{"compound": "rhombohedral Al4C3", "space_group": "R-3m", "system": "+2% equibiaxial strain in (10-10)", "method": "DFT-r2SCAN", "relative change in the (10-10) interplanar spacing [%]": -0.954}
{"compound": "rhombohedral MgCd2Zn2O5", "space_group": "R3m", "system": "+1% equibiaxial strain in (10-10)", "method": "DFT-HSE06", "relative change in the (10-10) interplanar spacing [%]": -1.121}
{"compound": "rhombohedral LiSnAs", "space_group": "R-3m", "system": "-3% equibiaxial strain in (10-10)", "method": "DFT-r2SCAN", "relative change in the (10-10) interplanar spacing [%]": 1.984}
{"compound": "PtCoO2", "space_group": "R-3m", "system": "+3% biaxial strain in the (10-10) plane", "method": "DFT-r2SCAN", "relative change in the (10-10) interplanar spacing [%]": -2.253}
{"compound": "delafossite CuAlO2", "space_group": "R-3m", "system": "+1% biaxial strain in the (10-10) plane", "method": "DFT-r2SCAN", "relative change in the (10-10) interplanar spacing [%]": -0.524}
{"compound": "rhombohedral GeC", "space_group": "R-3m", "system": "-1.5% equibiaxial strain in (10-10)", "method": "DFT-r2SCAN", "relative change in the (10-10) interplanar spacing [%]": 0.420}
{"compound": "rhombohedral ReB2", "space_group": "R-3m", "system": "+1.6% equibiaxial strain in (10-10)", "method": "DFT-r2SCAN", "relative change in the (10-10) interplanar spacing [%]": -0.966}
{"compound": "rhombohedral Sc4Au3In", "space_group": "R-3m", "system": "+2% equibiaxial strain in (10-10)", "method": "DFT-r2SCAN", "relative change in the (10-10) interplanar spacing [%]": -1.839}
{"compound": "rhombohedral VFe4AlSi2", "space_group": "R-3m", "system": "-1.5% equibiaxial strain in (10-10)", "method": "DFT-HSE06", "relative change in the (10-10) interplanar spacing [%]": 0.849}
{"compound": "CdAl4As4S", "space_group": "R3m", "system": "-1% biaxial strain in the (10-10) plane", "method": "DFT-PBEsol", "relative change in the (10-10) interplanar spacing [%]": 0.763}
{"compound": "calcite CaCO3", "space_group": "R-3c", "system": "+2.25% biaxial strain in the (10-10) plane", "method": "DFT-r2SCAN", "relative change in the (10-10) interplanar spacing [%]": -2.083}
{"compound": "hexagonal Ti6SeO5", "space_group": "P-62m", "system": "-1% equibiaxial strain in (10-10)", "method": "DFT-r2SCAN", "relative change in the (10-10) interplanar spacing [%]": 0.719}